Calculated properties

1. Cd2Zn4S3Te3 in P3m1, neutral S monovacancy (next to 4 Zn), 48-atom cell, μi = μi(pure element): r2SCAN ΔEf 3.47 eV
2. WPd6Zn in P4/mmm, neutral W-on-Zn antisite defect, 32-atom cell, μi = μi(pure element): HSE06 (remark: doubtful: it includes the strain energy of another functional's geometry) ΔEf 3.61 eV
3. In3AlAs4 in Cm, neutral In monovacancy (site 2 of 6), 48-atom cell, μi = μi(pure element): N12 (remark: doubtful: it includes the strain energy of another functional's geometry) ΔEf 3.30 eV
4. Ba7Sb4O in C2/m, neutral Sb monovacancy (7-fold site), 36-atom cell, μi = μi(pure element): r2SCAN+rVV10 (remark: doubtful: it includes the strain energy of another functional's geometry) ΔEf 3.60 eV
5. HgZnSe2 in Pmn21, neutral Se interstitial, 32-atom cell, from the pure elements: PBEsol ΔEf 1.54 eV
6. Cd4Se3Te in P-4m2, neutral Te-on-Se antisite defect (site 2 of 2), 32-atom cell, μi = μi(pure element): r2SCAN+D3(BJ)-ATM ΔEf 0.49 eV
7. Y5Ag2In in I4/mcm, neutral interstitial O, 32-atom cell, μi = μi(pure element): PBEsol ΔEf -6.31 eV
8. LiVN2 in I-42d, neutral Li vacancy, 40-atom cell, from the pure elements: r2SCAN+rVV10 ΔEf 4.49 eV
9. MnFe5Co6 in Immm, neutral Fe monovacancy (site 2 of 3), 24-atom cell, μi = μi(pure element): PBEsol ΔEf 2.07 eV
10. MgAg2TiSe4 in I-4, neutral Se monovacancy, 32-atom cell, μi = μi(pure element): MACE-MPA-0+D3(BJ) (machine-learned potential) ΔEf 2.69 eV
11. GeSi7C7Sn in Cm, neutral Si-on-C antisite defect (site 2 of 7), 48-atom cell, μi = μi(pure element): PBEsol ΔEf 2.63 eV
12. MgB2S4 in I4/m, neutral S monovacancy, 56-atom cell, μi = μi(pure element): r2SCAN+D3(BJ)-ATM ΔEf 3.74 eV
13. Mg6Ga5Al in Immm, neutral Ga monovacancy (site 3 of 3), 36-atom cell, μi = μi(pure element): rMS-RPBEl (remark: doubtful: it includes the strain energy of another functional's geometry) ΔEf 1.14 eV
14. Ag2Cu3Al8 in Cmmm, neutral Al monovacancy (10-fold site), 26-atom cell, μi = μi(pure element): PBEsol ΔEf 1.31 eV
15. Ti2MoPd in Fm-3m, neutral Ti monovacancy, 32-atom cell, μi = μi(pure element): SevenNet-l3i5 (machine-learned potential) ΔEf 2.18 eV
16. Sn2PtS6, neutral Sn monovacancy in a sheet, 27-atom cell, μi = μi(pure element): r2SCAN+rVV10 (remark: doubtful: it includes the strain energy of another functional's geometry) ΔEf 5.24 eV
17. La2Cu3Ge in Fmmm, neutral Ge monovacancy, 36-atom cell, μi = μi(pure element): PET-OMat-S (machine-learned potential) ΔEf 1.96 eV
18. TiNbZn2 in P4/mmm, neutral Ti monovacancy, 32-atom cell, μi = μi(pure element): HSE06 (remark: doubtful: it includes the strain energy of another functional's geometry) ΔEf 2.66 eV
19. MoPt2SiGe2 in Pmc2_1, neutral interstitial C, 24-atom cell, μi = μi(pure element): PET-OMAD-S (machine-learned potential) ΔEf 2.23 eV
20. La5P4Sb in C2/m, neutral La monovacancy (next to 6 P), 30-atom cell, μi = μi(pure element): HSE06 (remark: doubtful: it includes the strain energy of another functional's geometry) ΔEf 7.99 eV
21. phosphorus(V) bromide in Pbcm, neutral interstitial O, 48-atom cell, Br-rich growth conditions: HSE06 (remark: doubtful: it includes the strain energy of another functional's geometry) ΔEf 1.41 eV
22. Nb4VC2N3 in P3m1, neutral C monovacancy (next to 3 Nb and 3 V), 40-atom cell, μi = μi(pure element): PET-OMAD-S (machine-learned potential) ΔEf 1.67 eV
23. TaMoS3Se in P3m1, neutral Se-on-S antisite defect (site 4 of 6), 36-atom cell, μi = μi(pure element): SG4 (remark: doubtful: it includes the strain energy of another functional's geometry) ΔEf 0.20 eV
24. MgCdZn3O5 in Cm, neutral Cd-on-Zn antisite defect (site 3 of 3), 30-atom cell, μi = μi(pure element): r2SCAN ΔEf 1.13 eV
25. Ti3MnFe2 in P4/mmm, neutral Fe-on-Mn antisite defect, 24-atom cell, μi = μi(pure element): PBEsol ΔEf -0.43 eV
26. SnPt4S10 in C2/m, neutral S monovacancy (site 1 of 5), 30-atom cell, μi = μi(pure element): r2SCAN+D3(BJ)+SOC (remark: doubtful: it includes the strain energy of another functional's geometry) ΔEf 2.44 eV
27. Y6As3TeS2 in C2/m, neutral S vacancy, 36-atom cell, from the pure elements: PBEsol (remark: doubtful: it relaxed to a cell whose proportions differ from the given one's by over 8%) ΔEf 4.54 eV
28. Ta3Mo3C4 in P4mm, neutral Ta monovacancy (site 2 of 3), 40-atom cell, μi = μi(pure element): PBEsol ΔEf 4.47 eV
29. La2Ir3ZnGe4 in C222, neutral La monovacancy, 30-atom cell, μi = μi(pure element): HSE06 (remark: doubtful: it includes the strain energy of another functional's geometry) ΔEf 4.46 eV
30. Ca7In3O2 in Cmmm, neutral O monovacancy, 24-atom cell, μi = μi(pure element): MACE-MPA-0 (machine-learned potential) ΔEf 6.52 eV
31. Hf3ZrCN3 in Pm-3m, neutral interstitial O, 32-atom cell, μi = μi(pure element): MS2 (remark: doubtful: it includes the strain energy of another functional's geometry) ΔEf -0.32 eV
32. La2RhBi4 in P-4m2, neutral Bi vacancy (site 3 of 3), 28-atom cell, from the pure elements: PET-OMAD-S (machine-learned potential) ΔEf 1.66 eV